Simulation summary

When the As_i defect in β-Ga2O3 (C2/m) (charge state +5, free-carrier scattering neglected, directionally averaged) is calculated with PBEsol (partly with r2SCAN force constants) + T-matrix and Boltzmann transport (remark: the same calculation in r2SCAN missed its lab check on dopants that give free carriers; the defect's scattering is probably a little low), the lattice heat conductivity for 1 × 10¹⁷ defects per cubic centimetre at 300 K is 16.9 W m-1 K-1, the lattice thermal conductivity κ_L (300 K, 1e18 defects/cm³) is 16.8 W m-1 K-1, the lattice heat conductivity for 1 × 10¹⁹ defects per cubic centimeter at 300 K is 15.4 W m-1 K-1, the lattice thermal conductivity at 300 K for a defect concentration of 1 × 10²⁰ cm⁻³ is 10.3 W m-1 K-1 and the lattice thermal conductivity at 300 K for a defect concentration of 1 × 10²¹ cm⁻³ is 4.99 W m-1 K-1.